Calculations on Ir(acac)(CO)2 adsorbed on Ir(211) precovered with 1.6 acac per nm² (1.82 nm² cell, acac: acetylacetonate) with RPBE//rev-vdW-DF2 (remark: the same calculation in rev-vdW-DF2 missed its lab check on clean surfaces; the layer rearranges into a higher form than its reference, and a lower one may exist; the layer has a lower arrangement that the search missed; the search may have missed a lower arrangement of the layer) yield an adsorption energy (negative if bound) of -0.53 eV and a change in adsorption energy from the clean surface (positive if weaker) of 1.45 eV. Calculations on Si₂H₆ on F-precovered Rh(111) (11.9 F/nm²) (cell cross-section 1.01 nm^2) with r2SCAN+rVV10//rev-vdW-DF2 (remark: the same calculation in rev-vdW-DF2 missed its lab check on clean surfaces; an adsorbed state may be short-lived; it may split as it lands; the slab's lower magnetic state isn't used) yield an adsorption energy (negative if bound) of -1.36 eV. With RPBE//rev-vdW-DF2, we obtain for AlH₂(pentane-2,4-dionate) adsorbed on Al-terminated Ni₂Al₃(101̄1) (acac: acetylacetonate) (remark: the same calculation in rev-vdW-DF2 missed its lab check; a bond is so stretched that an adsorbate may be little more than its pieces) an adsorption energy (negative if bound) of -1.51 eV and a formation energy (against Al(s), CH4(g), H2O(g) and H2(g)) of 3.67 eV. Calculations on adsorbed CH₃ on Al₃Sc(111) (mixed Al/Sc termination, Cl precoverage 8.6 nm⁻²) (cell cross-section 1.16 nm^2) with r2SCAN+rVV10//rev-vdW-DF2 (remark: the same calculation in rev-vdW-DF2 missed its lab check on clean surfaces) yield an adsorption energy (negative if bound) of -1.92 eV and a change in adsorption energy from the clean surface (positive if weaker) of 0.14 eV. Calculations on Si₂H₆_ad on the Si termination of tetragonal WSi₂(112) already bearing F adatoms at an areal density of 14.5 nm⁻² (cell cross-section 1.24 nm^2) with r2SCAN+rVV10//rev-vdW-DF2 (remark: the same calculation in rev-vdW-DF2 missed its lab check on clean surfaces; the surface itself rearranges; the layer rearranges into a lower form than its reference; the layer has a lower arrangement that the search missed; may include a further rebuilding of the surface) yield an adsorption energy (negative if bound) of -0.33 eV and a change in adsorption energy from the clean surface (positive if weaker) of 0.06 eV. With r2SCAN+rVV10//rev-vdW-DF2, we obtain for N₂H₄ on O-precovered Ru(101̄5) (8.9 O/nm²) (cell cross-section 1.35 nm^2) (remark: the same calculation in rev-vdW-DF2 missed its lab check on clean surfaces; the layer rearranges into a higher form than its reference, and a lower one may exist; the search may have missed a lower arrangement of the layer) an adsorption energy (negative if bound) of -2.40 eV and a change in adsorption energy from the clean surface (positive if weaker) of -0.16 eV. Calculations on N₂ on Cl-precovered Mo(110) (8.9 Cl/nm²) (cell cross-section 1.12 nm^2) with optB88-vdW//rev-vdW-DF2 (remark: the same calculation in rev-vdW-DF2 missed its lab check on clean surfaces) yield an adsorption energy (negative if bound) of -0.16 eV. With HSE06-D3//r2SCAN+rVV10, we obtain for GaMe3 adsorbed on fluorinated anatase TiO2(001), with 4.7 terminal F per nm² (coverage 0.78 per nm², intact) (remark: not checked against measurements; the real surface's reconstruction is left out) an adsorption energy (negative if bound) of -0.82 eV. With HSE06-D3//r2SCAN+rVV10, we obtain for SiMe3(NMe2) adsorbed on GaN(10-10), with one NH2 on each top Ga and one H on each top N (molecularly adsorbed at 1.01 per nm²) (remark: not checked against measurements) an adsorption energy (negative if bound) of -0.65 eV. With HSE06-D3//r2SCAN+rVV10, we obtain for WF₆ on unpassivated GaSb(110) (molecularly adsorbed at 0.63 per nm²) (remark: the same calculation in r2SCAN+rVV10 missed its lab check; the gap nearly closes, so it's sensitive to the cell and method) an adsorption energy (negative if bound) of -0.47 eV. Calculations on atomic Cl on Si-terminated IrSi(011) (b < a < c setting) with 10.2 P per nm² preadsorbed (cell cross-section 1.57 nm^2) with optB88-vdW//rev-vdW-DF2 (remark: the same calculation in rev-vdW-DF2 missed its lab check on clean surfaces; the surface itself rearranges; the layer rearranges into a higher form than its reference, and a lower one may exist; an adsorbed state may be short-lived) yield an adsorption energy (negative if bound) of -2.59 eV and a change in adsorption energy from the clean surface (positive if weaker) of 1.02 eV. Calculations on Si2Cl6 adsorbed on fluorinated bixbyite Y2O3(111), with 3.1 bridging F per nm² (coverage 0.52 per nm², intact) with rev-vdW-DF2//r2SCAN+rVV10 (remark: not checked against measurements; at best metastable, as a reacted form is lower in r2SCAN+rVV10) yield an adsorption energy (negative if bound) of -1.97 eV. Calculations on RuO₄ on 1 ML Cl-capped Si(111) (one Cl atop each top Si) (molecularly adsorbed at 0.87 per nm²) with HSE06-D3//r2SCAN+rVV10 (remark: not checked against measurements; at best metastable, as a reacted form is lower in r2SCAN+rVV10) yield an adsorption energy (negative if bound) of -0.30 eV. Calculations on acetylacetone (enol) adsorbed on bare β-Si3N4(10-10) (coverage 0.76 per nm², intact) with RPBE-D3//r2SCAN+rVV10 (remark: not checked against measurements; at best metastable, as a reacted form is lower in r2SCAN+rVV10; a bond of the surface opens) yield an adsorption energy (negative if bound) of -3.09 eV. With HSE06-D3//r2SCAN+rVV10, we obtain for HBr on clean amorphous HfO₂ (molecularly adsorbed at 0.84 per nm²) (remark: not checked against measurements; one small patch, and a learned potential made the glass; at best metastable, as a reacted form is lower in r2SCAN+rVV10) an adsorption energy (negative if bound) of -0.65 eV. Calculations on HI adsorbed on Co/Si-terminated CoSi(100) precovered with 6.0 I per nm² (1.17 nm² cell) with RPBE//rev-vdW-DF2 (remark: the same calculation in rev-vdW-DF2 missed its lab check on clean surfaces) yield an adsorption energy (negative if bound) of 0.10 eV. With rev-vdW-DF2, we obtain for SiH3CH3 adsorbed on Si-terminated NiSi2(111) precovered with 15.6 Si per nm² (1.15 nm² cell) (remark: this method missed its lab check on clean surfaces) an adsorption energy (negative if bound) of -0.24 eV and a change in adsorption energy from the clean surface (positive if weaker) of 0.04 eV. Calculations on Ru(C5H5)2 adsorbed on the clean Nb(110) surface (molecularly adsorbed at 0.81 per nm²) with vdW-DF2 (remark: the same calculation in r2SCAN+rVV10 missed its lab check; partly dissociated, with a bond stretched by over 18%) yield an adsorption energy (negative if bound) of -1.80 eV. Calculations on RuF₅ adsorbed on the Ru/Si-terminated (110) facet of RuSi with CsCl-type structure at an I precoverage of 4.1 per nm² (cell cross-section 0.97 nm^2) with optB88-vdW//rev-vdW-DF2 (remark: the same calculation in rev-vdW-DF2 missed its lab check on clean surfaces; the surface itself rearranges; an adsorbed state may be short-lived; it may split as it lands) yield an adsorption energy (negative if bound) of -3.30 eV and a change in adsorption energy from the clean surface (positive if weaker) of 1.38 eV. With RPBE//rev-vdW-DF2, we obtain for Al(C2H5)3 adsorbed on Al-terminated Al3Ta(110) precovered with 17.2 Al per nm² (1.4 nm² cell) (remark: the same calculation in rev-vdW-DF2 missed its lab check on clean surfaces) an adsorption energy (negative if bound) of 0.21 eV. Calculations on hexafluorobutadiene adsorbed on bare TiN(111), ending in Ti (coverage 1.08 per nm², intact) with r2SCAN+rVV10 (remark: this method missed its lab check; the slab's magnetism is unchecked; the slab's magnetism is probably much exaggerated; at best metastable, as a reacted form is lower in r2SCAN+rVV10) yield an adsorption energy (negative if bound) of -0.58 eV. Calculations on Ni(iPr-dad)2 adsorbed on Al/Ni-terminated NiAl(110) precovered with 0.6 iPr-dad per nm² (1.64 nm² cell, iPr-dad: 1,4-diisopropyl-1,4-diazabutadiene) with rev-vdW-DF2 (remark: this method missed its lab check on clean surfaces) yield an adsorption energy (negative if bound) of -1.19 eV and a change in adsorption energy from the clean surface (positive if weaker) of -0.03 eV. Calculations on N2H4 adsorbed on bare bixbyite In2O3(111) (coverage 0.56 per nm², intact) with r2SCAN+rVV10 yield an adsorption energy (negative if bound) of -1.58 eV. Calculations on SiH₃CH₃* on Si-terminated NbSi₂(101̄2) precovered by CH₃* at 7.8 nm⁻² (cell cross-section 1.53 nm^2) with RPBE//rev-vdW-DF2 (remark: the same calculation in rev-vdW-DF2 missed its lab check on clean surfaces; the surface itself rearranges; may include a further rebuilding of the surface) yield an adsorption energy (negative if bound) of 0.11 eV.